SbTeF₇ (space group P1) by r2SCAN+rVV10 => shear modulus 10 GPa, Young's modulus 25 GPa
HfSi₅N₈ (space group Cmc2₁) by HSE06 => net moment 0.00 μB per atom